First-principles data

the intermediate in the aqueous cleavage of the Si-C bond of Si(OH)F2-CH3 (a cluster model of a low-k organosilicate) by water (helped by ethylenediamine), 3 further explicit waters, etchant at 1 mol/L, associative path; at this point: adduct
functional: ωB97M-V/SMD//B3LYP-D4
Wiberg bond order between the central Si and the leaving C: 0.76
IAO-derived charge of the silicon center: 1.85 e
IAO-derived partial atomic charge on the C being displaced: -0.93 e

the first transition state in the aqueous cleavage of the Si-C bond of Si(OH)3-CF3 (a cluster model of a low-k film, as made or after a plasma) by OH⁻, 3 further explicit waters, etchant at 1 mol/L, associative path; at this point: Si-O forms and H transfer
functional: ωB97M-V/SMD//B3LYP-D4
Wiberg bond order between the central Si and the leaving C: 0.64
IAO-derived charge of the silicon center: 1.75 e
IAO-derived partial atomic charge on the C being displaced: 0.56 e
Wiberg bond order of the Si–O bond being formed: 0.20

intermediate in the aqueous oxidation of the Si-C bond of SiF3-CH2SiH3 (a cluster model of SiC or SiCO) by H2SO5, 3 further explicit waters, etchant at 1 mol/L, its parts already together, multistep oxidation; at this point: adduct
functional: ωB97M-V/SMD//B3LYP-D4
Wiberg bond order between the central Si and the leaving C: 0.78
IAO-derived charge of the silicon center: 1.93 e
IAO-derived partial atomic charge on the C being displaced: -1.13 e
Wiberg bond order of the new Si–O bond: 0.40

the intermediate in the aqueous cleavage of the Si-C bond of Si(OH)3-CF3 (a cluster model of a low-k film, as made or after a plasma) by water, 3 further explicit waters, in pure water, associative path; at this point: adduct
functional: ωB97M-V/SMD//B3LYP-D4
Wiberg bond order between the central Si and the leaving C: 0.62
IAO-derived charge of the silicon center: 1.74 e
IAO-derived partial atomic charge on the C being displaced: 0.56 e